## Cu3Mg2SbO6 (R-3c, rhombohedral)
DFT (r2SCAN) results
EFG Vzz (O): 7.27 ×10²¹ V/m²
η of the EFG at O: 0.70
absolute value of eQV_zz/h at the oxygen nucleus: 4.50 MHz
highest O NQR frequency: 1.25 MHz

## YbB2 (P6/mmm)
DFT (r2SCAN) results
average QTAIM charge of Yb: 1.45 e
average QTAIM charge of B: -0.73 e

## CsCa3Cu4Cl12 (R32)
r2SCAN+U+rVV10 results
saturation magnetic polarisation Js: 0.020 T
P(EF): -100 %

## NpH2F4 (P2/m)
r2SCAN+rVV10 results
EFG Vzz (H): 3.26 ×10²¹ V/m²
η of the EFG at H: 0.00
absolute value of eQV_zz/h at the hydrogen nucleus: 0.225 MHz
highest H NQR frequency: 0.169 MHz

## Tl3PbCu2F9 (thallium lead copper fluoride) (C2, monoclinic)
r2SCAN+U results
mean Tl Bader volume: 27.6 Å^3
mean Pb Bader volume: 21.0 Å^3
mean Cu Bader volume: 9.1 Å^3
mean F Bader volume: 13.9 Å^3

## KAm(NH2)4 (C2/c, monoclinic)
DFT (r2SCAN) results
EFG Vzz (K): 1.82 ×10²¹ V/m²
η of the EFG at K: 0.56
absolute value of eQV_zz/h at the potassium nucleus: 2.66 MHz
highest K NQR frequency: 1.40 MHz

## NaCuRe2O8 (C2/m)
r2SCAN shifted to the HSE06 gap results
calculated onset energy in excess of the band gap Eg: 0.06 eV
optical absorption edge at 10 μm⁻¹ (direct transitions only): 2.48 eV
absorption coefficient at 589 nm from direct transitions: 0.00 per μm
ideal PCE at 0.5 μm absorber thickness (direct transitions only): 17.9 %

## NaScSnCl6 (P-31c)
r2SCAN+rVV10 results
m* of holes parallel to the (001) plane: 0.68 m0
effective hole mass along the crystallographic c axis: 0.73 m0